crystal	case	functional	remark	ΔE_seg from a substitutional site in bulk WSi2 (negative = attractive) [eV]
Si-site Mg at the symmetric tilt grain boundary with (114) boundary plane and [1-10] tilt axis in C11b WSi2	solute on the Si site 1.7 Å away from the interface plane, boundary area of 0.82 nm² per solute atom	r2SCAN	not checked against measurements	0.16